PET-OMat-S (machine-learned potential) gives a neutral Ba-site vacancy (VBa) in BaSrZn2 (space group R3m, #160) (28-atom cell, from the pure elements) an energy of formation of 0.94 eV. HSE06 predicts that a neutral Ti-site vacancy (VTi) in TiCuSb (space group I4/mmm, #139) (30-atom cell, from the pure elements) (remark: doubtful: it includes the strain energy of another functional's geometry) has an energy of formation of 0.37 eV. PBEsol predicts that Fe3Al2Si (space group P63/mmc) (remark: without LO-TO splitting) has a maximum zone-center phonon frequency (no LO-TO splitting) of 502 cm^-1. LDA predicts that the (001) facet of SnGeO4 (space group C2/m, #12) (7.4 Å film) has an ionization energy of 8.35 eV. PBEsol predicts that a neutral B interstitial in Ta6WC7 (space group P-1) (42-atom cell) (remark: doubtful: it relaxed to a cell whose proportions differ from the given one's by over 8%) has an electronic DOS in a window of about ±0.4 eV centered on the Fermi energy of 0.324 states/eV per atom. PET-OMat-S (machine-learned potential) predicts that neutral antisite Hf on the Si sublattice (HfSi) (site 1 of 8) in Hf2TiNbSi8 (space group Pm, #6) (24-atom cell, from the pure elements) has an energy of formation of 1.40 eV. HSE06 gives a neutral Zn vacancy (site 1 of 2) in Cd2HgZn2S5 (space group Cm) (30-atom cell) (remark: doubtful) a total spin magnetic moment of the cell of 0.250 μ_B and a maximum local spin moment of 0.021 μ_B. PBEsol gives the (11-20) facet of CdInSbS (space group R3m, #160) (6.6 Å film) an ionization energy of 5.11 eV.